DFT results

compound  space group  theory  reflectance at 58.4 nm by TDDFT [%]  reflectance at 30.4 nm by TDDFT [%]  depth of absorption at 58.4 nm by TDDFT [nm]  depth of absorption at 30.4 nm by TDDFT [nm]
Ca3Al2Si3O12  Ia-3d  r2SCAN  13.3  2.38  6.6  16.1
CaNiSi2  Cmcm  r2SCAN  2.9  1.02  27.5  25.0
K3LiIrO4  C2/c  LDA  4.61  1.22  10.4  21.1
9R-BaRuO3  R-3m  LDA  21.5  1.55  4.1  20.0